DFT results

At the r2SCAN+rVV10 level, a Bi-for-Se substitution in GeAsSe (#52) shows a minimum Bi–Ge interatomic distance in charge state +1 of 2.76 Å, a distance of the Bi atom from the lattice site, charge +1 of 0.72 Å, a minimum Bi–Ge interatomic distance in charge state 0 of 2.70 Å, a distance of the Bi atom from the lattice site, charge 0 of 0.48 Å, a minimum Bi–Ge interatomic distance in charge state -1 of 2.65 Å and a distance of the Bi atom from the lattice site, charge -1 of 0.43 Å.